{"formula": "tetragonal Ti2CoAl2 intermetallic", "sg": "I4mm", "case": "V_Al^0 center (12-fold site), supercell of 25 atoms", "xc": "DFT-PBEsol", "density of electronic states g(E) within roughly 0.4 eV on either side of the Fermi level [states/eV per atom]": 0.938}
{"formula": "monoclinic vanadium iron sulfide VFe5S8", "sg": "Pm", "xc": "DFT (r2SCAN)", "density of electronic states g(E) within roughly 0.4 eV on either side of the Fermi level [states/eV per atom]": 0.657}
{"formula": "tetragonal HfCrAl6 intermetallic", "sg": "P4/mmm", "xc": "DFT (r2SCAN)", "density of electronic states g(E) within roughly 0.4 eV on either side of the Fermi level [states/eV per atom]": 0.314, "near-E_F spin polarization [%]": -23.00, "maximum local spin moment [μB]": 2.904}
{"formula": "Hf2TiNbSi8", "sg": "Pm", "xc": "rev-vdW-DF2", "density of electronic states g(E) within roughly 0.4 eV on either side of the Fermi level [states/eV per atom]": 0.364}